DFT results

[GGA-PBEsol] CoCu3Al2 (space group R-3m, rhombohedral), (11-20) facet, slab thickness = 5.8 Å: surface energy = 1.36 J/m²
[GGA-PBE] CuCoAl2 (space group P4/mmm, tetragonal), (110) facet, slab thickness = 8.0 Å (remark: doubtful: it includes the strain energy of another functional's geometry): surface energy = 1.47 J/m²
[PBE+D4] InGaS3 (space group R32), (10-10) surface, 3.7 Å film (remark: doubtful: it includes the strain energy of another functional's geometry): surface energy = 0.29 J/m²
[LAK] α-quartz SiO2 (space group P3_221, trigonal), (10-10) facet, slab thickness = 11.4 Å (remark: doubtful: it includes the strain energy of another functional's geometry): surface energy = 2.74 J/m² [measured: surface energy = 1.03 J/m² (quartz, single crystal, (10-10) face, fracture surface energy, may include dissipation, double cantilever beam cleavage)]
[PET-OMat-S (machine-learned potential)] HoS (space group Fm-3m), (110) surface, 3.9 Å film: surface energy = 0.97 J/m²
[PET-OMAD-S (machine-learned potential)] TiS (space group P63/mmc), (10-10) surface, 5.6 Å film: surface energy = 1.06 J/m²
[PET-OMat-S (machine-learned potential)] NaFeF3 (space group Cmcm, orthorhombic), (110) facet, slab thickness = 12.1 Å: surface energy = 0.60 J/m²
[revPBE] AlSc2N3 (space group Immm), (001) surface, 4.6 Å film (remark: doubtful: it includes the strain energy of another functional's geometry): surface energy = 2.91 J/m²
[LDA] MgZn4S5 (space group R3m, rhombohedral), (11-20) facet, slab thickness = 3.8 Å: surface energy = 0.53 J/m²
[rSCAN] AgAuSSe (space group R3m, rhombohedral), (11-20) facet, slab thickness = 8.0 Å (remark: doubtful: it includes the strain energy of another functional's geometry): surface energy = 0.15 J/m²
[PET-OMAD-S (machine-learned potential)] RbNaTiF6 (space group F-43m, cubic), (110) facet, slab thickness = 6.0 Å: surface energy = 0.28 J/m²
[GGA-PBEsol] LaCu2Ge2 (space group I4/mmm), (100) surface, 8.4 Å film: surface energy = 1.49 J/m²
[LDA] B2 IrAl (space group Pm-3m, cubic), (110) facet, slab thickness = 6.3 Å (remark: doubtful: it includes the strain energy of another functional's geometry): surface energy = 2.32 J/m²
[PET-OMAD-S (machine-learned potential)] GaAs (space group R-3m, rhombohedral), (0001) facet, slab thickness = 13.3 Å: surface energy = 0.94 J/m² [measured: GaAs (zinc-blende, F-43m): surface energy = 0.86 J/m² ((110) face)]
[GGA-PBEsol] CoNiSi4 (space group R-3m, rhombohedral), (11-20) facet, slab thickness = 9.4 Å: surface energy = 1.83 J/m²
[GGA-PBEsol] PdSeS (space group P212121), (010) surface, 5.8 Å film: surface energy = 0.42 J/m²